TiN(100) (clean surface), reaction [C6H6N]* + WCl5 → Cl* + [C6H6N]WCl4 at a full inhibitor layer of aniline (bound by aniline → C6H6N* + ½ H2; 4.5 per nm²), 1.78 nm² supercell, gas pressure 10 Pa / transition-state theory on rev-vdW-DF2//r²SCAN+rVV10 (remark: not checked against measurements; an inhibitor lifts off the surface, over an unknown barrier; from a constrained structure, not a true saddle; in the adsorbed product the ligand only bridges to the surface; with estimated vibrations) / log10 of the backward rate constant (s⁻¹) at 400 °C: 11.2
bare tungsten(110), reaction Mo(CO)6 → Mo(CO)5* + CO* at a full inhibitor layer of butyl(dimethylamino)dimethylsilane (bound by SiMe2(nBu)(NMe2) → SiC8H20N* + ½ H2; 2.0 per nm²), less one molecule per cell,, 1.48 nm² supercell, gas pressure 10 Pa / transition-state theory on rev-vdW-DF2//r²SCAN+rVV10 (remark: not checked against measurements; from a constrained structure, not a true saddle; with estimated vibrations) / log10 of the backward rate constant (s⁻¹) at 250 °C: 11.6 / log10 γ (γ = reaction probability per collision) at 250 °C: 0.0